Calculations on BiGa2S4 (P4/nnc) (temperature: 600, bands: hse06, doping: 19) with Boltzmann transport at a constant relaxation time (r²SCAN's bands fitted to HSE06's, with spin-orbit coupling) yield a CRTA Seebeck coefficient α at nh = 10¹⁹ cm⁻³ and T = 600 K of 529 uV/K, a hole conductivity effective mass at 600 K and a carrier concentration of 10¹⁹ cm⁻³ of 2.93 m_e, a complexity factor at 600 K under 10¹⁹ cm⁻³ hole doping of 1.1, a maximum p-type power factor at 600 K (τ = 10 fs) of 17.4 μW/(cm K²), a p-type PF_max (best axis, 600 K, τ = 10 fs) of 32.6 μW/(cm K²) and a p-type power factor anisotropy at 600 K (best-axis peak over worst-axis value at the same doping) of 2.9.